Calculated properties

With DFT (r2SCAN), we obtain for zinc on the gallium sublattice at the Ga-core Lomer dislocation in GaP (gallium phosphide) (F-43m) (Burgers vector 1/2⟨110⟩, line along ⟨110⟩, glide plane (001), core structure: 5/7 ring, one defect per 15.4 Å of line) (remark: the crystal between the cell's cores is strongly sheared) a dNN(Zn) at the dislocation core, q = -1 of 2.32 Å, a Löwdin atomic charge of Zn at the dislocation core (defect charge state -1) of 1.28 e, a distance r from the core center, most stable site, charge state -1 of 8.8 Å and an excess Voronoi volume, in the undecorated dislocation core, of the lowest-energy site for defect charge -1 of 1.3 %.

With DFT (PBEsol), we obtain for zinc on the zirconium site at the prism-plane a-type edge dislocation in Zr (zirconium) (P63/mmc) (1/3⟨11-20⟩(1-100) slip system, line direction ξ = [0001], 1 defect per 10.2 Å of line length) a dNN(Zn) at the dislocation core of 2.78 Å, a Löwdin atomic charge of Zn at the dislocation core of 1.03 e, a distance r from the core center, most stable site of 1.7 Å and a ΔV/V (Voronoi) of its most favorable site in the clean core of -4.2 %.

With DFT (r2SCAN), we obtain for Zn on Ga's site at the threading screw (c-type) dislocation in GaN (P63mc) (Burgers vector [0001], line along [0001], lowest core structure found, one defect per 10.4 Å of line) a nearest-neighbour distance of Zn in the bulk, charge state -1 of 2.02 Å and a net charge on the zinc atom from Löwdin population analysis, for the bulk defect with total charge -1 of 1.50 e.

Calculations on zinc interstitial in amorphous SiBCN with 8% hydrogen (total cell charge +2, mean over cells of the lowest-energy site) with DFT (r2SCAN) (remark: this method missed its lab check; the glass is a bond-switching model; charge or spin leaves the guest in some cells; the guest binds to a flaw of the glass in some cells) yield a nearest-neighbor distance of Zn of 2.01 Å.